## tetragonal Co₅CuGa₄ (P4/mmm)
GAM results
total magnetic moment per atom: 0.14 μ_B/atom

## Fe3Al (Fm-3m), +2% biaxial strain in the (111) plane, other dimensions held
PBEsol+SOC results
total magnetic moment per atom: 1.49 μ_B/atom
experimental value: unstrained Fe3Al (Fm-3m): saturation moment per atom = 1.3 μB